Computed values

a-InGaZnO4 (cooling rate 270 K/ps), O atom (bonded to 2 In and 1 Zn; 2.28 Å from the defect) at an O vacancy holding one H (charge +1; as H on metal; the missing O was bonded to 1 In and 3 Zn; nearest metals Zn at 1.9 Å, Zn at 2.3 Å, In at 2.6 Å, Zn at 2.9 Å and Ga at 3.2 Å) | r²SCAN (remark: such values missed their lab check; a learned potential made the glass; includes a lasting rearrangement of the glass) | ¹⁷O NMR quadrupolar coupling parameter C_Q 5.75 MHz | EFG asymmetry parameter η 0.37
indium zinc oxide (amorphous, 1 In per 3 Zn), O atom (bonded to 4 Zn; 3.29 Å from the defect) at an O vacancy holding two H (charge +2; as one H on metal and a hydroxyl; the missing O was bonded to 1 In and 3 Zn; nearest metals Zn at 1.9 Å, Zn at 1.9 Å, In at 2.4 Å, Zn at 2.5 Å and Zn at 3.0 Å) | r²SCAN (remark: such values missed their lab check; a learned potential made the glass) | ¹⁷O NMR quadrupolar coupling parameter C_Q 0.85 MHz | EFG asymmetry parameter η 0.68
amorphous oxide with a metal composition of In:Ga:Zn = 5:1:3, O atom (neighbours Ga at 1.84 Å (which has 4 O), Zn at 1.96 Å (4 O), In at 2.01 Å (5 O); 2.9 Å from the defect) at an O vacancy holding one H (charge +1; as H on metal; the missing O was bonded to 2 In and 2 Zn; nearest metals Zn at 1.7 Å, In at 2.5 Å, In at 2.7 Å, Zn at 2.8 Å and Ga at 3.1 Å) | r²SCAN (remark: such values missed their lab check; a learned potential made the glass; includes a lasting rearrangement of the glass) | ¹⁷O NMR quadrupolar coupling parameter C_Q 4.69 MHz | EFG asymmetry parameter η 0.48
amorphous In-Ga oxide (In:Ga = 1:1), O atom (bonded to 3 In; 2.95 Å from the defect) at an O vacancy holding one H (charge -1; as H on metal; the missing O was bonded to 3 In; nearest metals In at 1.7 Å, In at 1.9 Å, In at 2.4 Å, Ga at 3.4 Å and In at 3.4 Å) | r²SCAN (remark: such values missed their lab check; a learned potential made the glass; metals trap two of the electrons, and in HSE06 such forms are almost never as stable as charge +1) | ¹⁷O NMR quadrupolar coupling parameter C_Q 3.72 MHz | EFG asymmetry parameter η 0.41